When the reaction O-[C3H9Si]* + RuCpEt(CO)2 → O-Ru(C5H5)(CO)2* + [C3H9Si]Et (RuCpEt(CO)2 = dicarbonyl(cyclopentadienyl)(ethyl)ruthenium) at a full inhibitor layer of (dimethylamino)trimethylsilane (bound by SiMe3(NMe2) + H* → SiC3H9* + C2H7N; 0.7 per nm²) on methylated amorphous SiO2 (a model of SiOCH), with 2.8 Si-CH3 and 1.4 OH per nm² (1.45 nm² cell) is calculated with r2SCAN+rVV10 (remark: a spectator ligand has slipped on or left its metal; one patch of a glass that a learned potential made; the slab may have a lower form), the q_Bader of the reacting O atom at the transition state is -1.61 e, the q_Bader of the reacting Si atom at the transition state is 2.89 e, the q_Bader of the reacting Ru atom at the transition state is 0.92 e and the q_Bader of the reacting C atom at the transition state is -0.26 e.